formula, symmetry, system, measured, theory, remark, ionization potential [eV]
ordered CdSe0.5Te0.5(11-20) surface, "R3m, rhombohedral", d_slab = 6.7 Å, -, PBE, -, 5.37
wurtzite BP(10-10) surface, -, d_slab = 13.8 Å, -, HSE06@PBE, -, 5.34
hexagonal ZnS(11-20) surface, -, d_slab = 3.8 Å, ZnS (phase not stated): ionisation energy 7.5 eV, PBE, -, 6.29
ordered W0.5Mo0.5S2, "Cm, monoclinic", "free-standing 2D crystal, 2-layer slab", -, PBE0@PBE, doubtful, 5.94
Cd3SeTe2(010) surface, "Imm2, orthorhombic", d_slab = 20.2 Å, -, r2SCAN, -, 5.61
ordered BiSbSe1.5Te0.5S, "Pm, monoclinic", "free-standing 2D crystal, 2-layer slab", -, PBE+D3(BJ), doubtful, 5.38
SnSiGe2, P63mc, "(10-10) surface, 3.6 Å film, hydrogen-capped", -, PBE, -, 4.80
MgO(001) surface, "Fm-3m, cubic", d_slab = 12.5 Å, MgO (Fm-3m): ionisation energy 9.1 eV (UPS), PBEsol, -, 5.17
MoS2, -, "neutral S on the Mo site (S_Mo) in a sheet, with -2.4% equibiaxial in-plane strain applied to a 36-atom cell", -, RPBE, -, 5.26
baddeleyite-type NbNO(010) surface, -, d_slab = 7.5 Å, -, r2SCAN, -, 3.14
BiSbSeTe2, -, sheet, -, HSEsol, -, 5.44
tetragonal Sr2MgWO6(100) surface, -, d_slab = 11.3 Å, -, r2SCAN, -, 5.56